Simulation summary

[r²SCAN] CuTaTi [P4/nmm], (100) face, thickness t = 4.8 Å: work function = 3.64 eV
[GGA-PBEsol] FeCo4Al5 [P4/mmm], (110) surface, 4.0 Å film: work function = 4.71 eV
[GGA-PBEsol] NiRu₄Y₅ [P4/mmm], (101) face, thickness t = 9.9 Å: work function = 3.32 eV
[HSE] PtPd3 [P-6m2], (11-20) surface, 5.5 Å film: work function = 5.29 eV